Simulation summary

1. MoNi2Rh (Pnma): r2SCAN 44 component of the elastic stiffness tensor in Voigt notation 66.9 GPa, 55 component of the elastic stiffness tensor in Voigt notation 88.4 GPa, 66 component of the elastic stiffness tensor in Voigt notation 88.3 GPa
2. orthorhombic Nb3W2Mo (Cmmm, #65): r2SCAN real dielectric function ε1(633 nm) -4.3, dielectric loss factor ε″ at 633 nm wavelength 19
3. orthorhombic Sc3RhIn2AlGe2 (Amm2, #38): r2SCAN absolute value of eQV_zz/h at the germanium nucleus 33.1 MHz, highest NQR transition frequency for Ge 5.47 MHz
4. rhombohedral BaSc(BO3)2 (R-3, #148): r2SCAN bulk modulus B 85 GPa
5. tetragonal Na2USiO6 (P42/m, #84): r2SCAN U-site Vzz 90.1 ×10²¹ V/m², asymmetry parameter of the electric field gradient at U 0.68, Si-site Vzz 1.29 ×10²¹ V/m², asymmetry parameter of the electric field gradient at Si 0.00
6. rhombohedral Ti4WC5 (R-3m, #166): r2SCAN W-site Vzz -11.3 ×10²¹ V/m², asymmetry parameter of the electric field gradient at W 0.00
7. monoclinic Ca4Pd2Ag5 (P2/m, #10): r2SCAN Pd-site Vzz 11.0 ×10²¹ V/m², asymmetry parameter of the electric field gradient at Pd 0.22, absolute value of eQV_zz/h at the palladium nucleus 176 MHz, highest NQR transition frequency for Pd 52.2 MHz
8. tetragonal Mg8Sn (I4/mmm, #139): r2SCAN ε2^inter(3 eV) 4.4, ε2^inter(5 eV) 0.93